Computed values

formula  case  theory  remark  result
gaseous Mo(C4H6)(CO)2⁺  cation of: (butadiene)dicarbonylmolybdenum  ωB97M-V//ωB97X-D3(BJ)  a ground state's spin is unsure  multiplicity of the most stable spin state 2
gaseous CoCl(CO)  name: carbonylchlorocobalt  ωB97M-V//ωB97X-D3(BJ)  -  multiplicity of the most stable spin state 3
gaseous IrO(OH)2  name: dihydroxooxoiridium  ωB97M-V//ωB97X-D3(BJ)  -  multiplicity of the most stable spin state 2
gaseous Bi(vinyl)⁺  cation of: vinylbismuth  ωB97M-V//ωB97X-D3(BJ)  -  multiplicity of the most stable spin state 2
gaseous MoCpH2⁺  rearranged, cation of: (cyclopentadienyl)dihydridomolybdenum  ωB97M-V//ωB97X-D3(BJ)  -  multiplicity of the most stable spin state 3
gaseous Co(PF3)3⁻  anion of: tris(trifluorophosphine)cobalt  ωB97M-V//ωB97X-D3(BJ)  -  multiplicity of the most stable spin state 1
gaseous TiMe2  -  ωB97M-V//PBE0-D3(BJ)  -  multiplicity (2S + 1) of the ground state 3
gaseous MoH(CO)4⁻  anion of: tetracarbonylhydridomolybdenum  ωB97M-V//ωB97X-D3(BJ)  -  multiplicity of the most stable spin state 1
gaseous NiF(OH)⁺  cation of: fluoro(hydroxo)nickel  ωB97M-V//ωB97X-D3(BJ)  -  multiplicity of the most stable spin state 4
gaseous IF2⁺  cation of: iodine difluoride  ωB97M-V//ωB97X-D3(BJ)  -  multiplicity of the most stable spin state 1
gaseous RhHF2  -  ωB97M-V//PBE0-D3(BJ)  -  multiplicity (2S + 1) of the ground state 3
gaseous RhO⁻  anion of: rhodium monoxide  ωB97M-V//ωB97X-D3(BJ)  -  multiplicity of the most stable spin state 3
gaseous IrO2F2  name: difluorodioxoiridium  ωB97M-V//ωB97X-D3(BJ)  -  multiplicity of the most stable spin state 2
gaseous MnO(OH)2⁺  cation of: dihydroxooxomanganese  ωB97M-V//ωB97X-D3(BJ)  a ground state's spin is unsure; spin-contaminated  multiplicity of the most stable spin state 3
gaseous Hf(SH)3⁺  cation of: tris(sulfanyl)hafnium  ωB97M-V//ωB97X-D3(BJ)  -  multiplicity of the most stable spin state 1
gaseous RuCp(CO)2⁻  anion of: dicarbonyl(cyclopentadienyl)ruthenium  ωB97M-V//ωB97X-D3(BJ)  -  multiplicity of the most stable spin state 1
gaseous Pb(OH)2  -  ωB97M-V//PBE0-D3(BJ)  -  multiplicity (2S + 1) of the ground state 1
gaseous Mo(iPrCp)2H2⁻  anion of: dihydridobis(isopropylcyclopentadienyl)molybdenum  ωB97M-V//ωB97X-D3(BJ)  the ion is at best metastable  multiplicity of the most stable spin state 2
gaseous SiCl(SH)  name: chloro(sulfanyl)silicon  ωB97M-V//ωB97X-D3(BJ)  -  multiplicity of the most stable spin state 1
gaseous B(OH)  -  ωB97M-V//PBE0-D3(BJ)  -  multiplicity (2S + 1) of the ground state 1
gaseous Mo(PF3)3⁺  cation of: tris(trifluorophosphine)molybdenum  ωB97M-V//ωB97X-D3(BJ)  -  multiplicity of the most stable spin state 2
gaseous Rh(CO)4⁻  anion of: tetracarbonylrhodium  ωB97M-V//ωB97X-D3(BJ)  -  multiplicity of the most stable spin state 1
gaseous SiCl(NMe2)2⁺  cation of: chlorobis(dimethylamido)silicon  ωB97M-V//ωB97X-D3(BJ)  -  multiplicity of the most stable spin state 1
gaseous V(SH)  name: (sulfanyl)vanadium  ωB97M-V//ωB97X-D3(BJ)  -  multiplicity of the most stable spin state 5
gaseous Ni(Me-amd)2  Me-amd: N,N'-dimethylacetamidinato  ωB97M-V//PBE0-D3(BJ)  -  multiplicity (2S + 1) of the ground state 1
gaseous CoClBr2⁻  anion of: dibromochlorocobalt  ωB97M-V//ωB97X-D3(BJ)  -  multiplicity of the most stable spin state 4
gaseous Si(vinyl)Cl  name: chloro(vinyl)silicon  ωB97M-V//ωB97X-D3(BJ)  -  multiplicity of the most stable spin state 1
gaseous Mo(CO)2(NH3)⁺  cation of: amminedicarbonylmolybdenum  ωB97M-V//ωB97X-D3(BJ)  a ground state's spin is unsure  multiplicity of the most stable spin state 4
gaseous MoOBr  name: bromooxomolybdenum  ωB97M-V//ωB97X-D3(BJ)  -  multiplicity of the most stable spin state 4
gaseous Zr(NH2)2⁻  anion of: diamidozirconium  ωB97M-V//ωB97X-D3(BJ)  -  multiplicity of the most stable spin state 2
gaseous SeI3⁺  cation of: selenium triiodide  ωB97M-V//ωB97X-D3(BJ)  -  multiplicity of the most stable spin state 1
gaseous Mo(CO)3(PF3)⁻  anion of: tricarbonyl(trifluorophosphine)molybdenum  ωB97M-V//ωB97X-D3(BJ)  -  multiplicity of the most stable spin state 2